First-principles data

## SrCaOTe (P6_3mc)
r2SCAN+D3(BJ)-ATM results
static dielectric constant κ: 10.4

## BaGaInS4 (P4/nbm)
DFT-r2SCAN results
static dielectric constant κ: 9.7